Calculated properties

| crystal | case | method | remark | ⟨Z*⟩ of Lu [e] | ⟨Z*⟩ of Hf [e] | ⟨Z*⟩ of Ta [e] | ⟨Z*⟩ of O [e] |
|---|---|---|---|---|---|---|---|
| tetragonal P42/nmc HfO$_2$ with Lu and Ta substituting 12.5% and 12.5% of the cations, respectively | stress-free, one quasi-random Hf24Lu4Ta4O64 cell | r2SCAN+rVV10 | the tetragonal cell is distorted, and is tetragonal only on average | 3.96 | 5.29 | 6.03 | -2.61 |